Compound, Case, Method, E_vac − E_CBM [eV]
Mg₅CdS₆, "(010) surface slab, about 11 Å thick ({110} on the underlying cubic axes), with Se for the outermost S", SG4, 3.6